Simulation summary

Within PBEsol, the (110) surface of SrMg4 (space group I4/m) (5.1 Å film) is found to have a work function of 3.66 eV.

A (110) slab of tetragonal Ti2MoNi (space group P4/mmm) (4.4 Å film) was studied in HSE06, where its work function equals 4.21 eV.